Computed values

AlF3 adsorbed on Al-terminated Al3Ta(110) precovered with 8.6 C per nm², supercell area of 1.4 nm² by RPBE//rev-vdW-DF2 (remark: the same calculation in rev-vdW-DF2 missed its lab check on clean surfaces; the surface itself rearranges; the layer rearranges into a lower form than its reference; the layer has a lower arrangement that the search missed; may include a further rebuilding of the surface) → adsorption energy, with more negative values meaning stronger binding -2.28 eV
C6H6 adsorbed on Ru/Si-terminated CsCl-type RuSi(110) precovered with 14.4 Si per nm², 0.97 nm² cell by rev-vdW-DF2 (remark: this method missed its lab check on clean surfaces) → adsorption energy, with more negative values meaning stronger binding -0.53 eV